{"compound": "monoclinic Sc2Si2O7", "space_group": "P2_1/c", "system": "constrained to the Y2Si2O7 lattice", "method": "HSE06", "theoretical Eg (direct) [eV]": 6.151}
{"compound": "tetragonal Ga4CN2O", "space_group": "I-42m", "system": "constrained to the Al4CN2O lattice", "method": "BEEF-vdW", "theoretical Eg (direct) [eV]": 2.130}
{"compound": "LiSr2CuSb2", "space_group": "P-6m2", "method": "TPSSh", "theoretical Eg (direct) [eV]": 1.280}
{"compound": "orthorhombic Sc2AlN3", "space_group": "Immm", "method": "WC", "theoretical Eg (direct) [eV]": 1.535}